PET-OMAD-S (machine-learned potential) gives Cd$_{3}$Ge$_{2}$Si$_{2}$Sr$_{2}$Zn [C2] an energy of formation of -0.31 eV per atom.